Simulation summary

## diffusion of the pair of substitutional W and a vacancy on Ti sites along the (131) twin boundary in C54 TiSi2, with a the shortest axis and c the longest
RPBE results
remark: not checked against measurements
segregation energy from the same defect in bulk TiSi2 (negative if bound): -1.01 eV